Simulation summary

Compound	Symmetry	System	Functional	Remark	Static dielectric constant ε0
CsPbIrH6	P3m1	-	r2SCAN	-	18.3
Y6WO12	R-3	-	PBEsol	-	22.8
RbScO2	P6_3/mmc	[1-100] axis strained by +2%, remaining dimensions unchanged	PBEsol	-	20.4
Ba4BiAs3O10	P1	using the Ba4BiSb3O10 cell parameters	PBEsol	-	19.2
Mg3GeS4	I-42m	using the Mg3GeSe4 cell parameters	r2SCAN	-	11.7
CdZn4O5	R3m	-	r2SCAN	doubtful	10.3
Be2Zn3SSe4	R3m	pressure: 4 GPa	PBEsol	-	8.7
ordered Mg0.75Zn0.25S	P-43m	-	PBEsol	-	7.2
ordered CaZn2STe0.5Se1.5	C2	-	r2SCAN	-	9.0
CsNaSeF6	P312	(0001) biaxial strain, ε∥ = +2%, ε⊥ = 0	PBEsol	-	9.4
ZnHOF	R3m	starting from the monoclinic Cm structure	r2SCAN	-	6.9
Sc3In3GaN7	R3m	under biaxial strain of -0.5% in the (0001) plane	r2SCAN	-	45.9
KRbAsOF5	Imm2	-	PBEsol	-	6.4
Ba2SrSO6	Fm-3m	pressure: 3 GPa	PBEsol	-	15.4
InPOS3	P1	-	PBEsol	-	8.4
Al5P2As3	I-4m2	at 1.5 GPa	r2SCAN	-	9.8
RbPdO6Br	P312	-	LDA	-	8.3
CuPS3	P4_2/mnm	+2.4% uniaxial deformation along [001]	r2SCAN+D4	-	8.7
LaLu3O6	R3	-	PBEsol	-	17.8
Ba2MgCaSe4	P2/m	-	PBEsol	-	16.6
Ca4PAsI2	P2/m	-	PBEsol	-	12.6
Ca2PtO4	Imma	-	PBEsol	doubtful	9.7
SiN2	Pa-3	+1% uniaxial deformation along [110]	r2SCAN	-	10.8
NaSbO2	C2/c	-	r2SCAN+D4	-	18.2
ordered In0.4Al0.6P0.2As0.8	I-4m2	pressure: 8 GPa	r2SCAN+D3(BJ)	-	10.7
KCl2F	P4/mmm	-	r2SCAN	doubtful: two programs disagree under PBEsol	14.4
LiNbTeO6	R3	-	PBEsol	-	27.0
Sr2CdO3	I4/mmm	pressure: 16 GPa	PBEsol	-	17.9
ordered Mg0.5Hg0.25Zn0.25Se	I-42m	-	PBEsol	doubtful	10.8
Zn5Ga2S8	I-4m2	-	PBEsol	-	9.6
delafossite YCuO2	R-3m	-	r2SCAN+D3(BJ)	-	10.2
PdF4	Fdd2	+2.4% biaxial strain in the (001) plane, other dimensions held	PBEsol	doubtful	5.9